First-principles data

zinc-blende GaP (space group F-43m)
functional: DFT-r2SCAN
formation energy: -0.5 eV/atom
observed: formation enthalpy -100.4 kJ/mol (zincblende, 298.15 K)

ScCuGe (space group P63mc)
functional: DFT-r2SCAN
formation energy: -0.7 eV/atom